Computed values

Zr3B3N in Cmcm by PBEsol -> shear modulus of elasticity 157 GPa, elastic modulus 384 GPa
K2Cu3Se3 in Cmc2_1 by r²SCAN+rVV10 -> shear modulus of elasticity 15 GPa, elastic modulus 39 GPa
SrGa2Ge2As2 in R-3m by r²SCAN+rVV10 -> shear modulus of elasticity 46 GPa, elastic modulus 112 GPa
Sr4Al6WO16 in I-4 by r2SCAN -> shear modulus of elasticity 44 GPa, elastic modulus 111 GPa
Sc2BiS in R-3m by r2SCAN -> shear modulus of elasticity 48 GPa, elastic modulus 120 GPa
ZrNb3N3 in Pm-3m by PBEsol -> shear modulus of elasticity 166 GPa, elastic modulus 419 GPa
Ga2Ge3Se in I-4m2 by r²SCAN+rVV10 -> shear modulus of elasticity 41 GPa, elastic modulus 102 GPa
orthorhombic TiNiSi in Pnma by r2SCAN -> shear modulus of elasticity 115 GPa, elastic modulus 286 GPa
RbRu2O6 in Fd-3m by r2SCAN -> shear modulus of elasticity 83 GPa, elastic modulus 203 GPa
Mn2Cu4Ga9 in P-3m1 by r2SCAN -> shear modulus of elasticity 47 GPa, elastic modulus 121 GPa
ZnAlSbTe in R3m by r2SCAN -> shear modulus of elasticity 29 GPa, elastic modulus 73 GPa
LiMg4Cd2Ga in I4/mcm by r2SCAN -> shear modulus of elasticity 19.4 GPa, elastic modulus 51 GPa
Cs5SnP3 in P21/c by r2SCAN -> shear modulus of elasticity 7 GPa, elastic modulus 19 GPa
Ni2MnF6 in P4_2/mnm by r²SCAN+U -> shear modulus of elasticity 37.8 GPa, elastic modulus 102 GPa
Ti3Ta2V4WO20 in Cm by r²SCAN+U -> shear modulus of elasticity 67 GPa, elastic modulus 180 GPa
Be3GeAs2Te2 in P-4m2 by r2SCAN -> shear modulus of elasticity 50 GPa, elastic modulus 120 GPa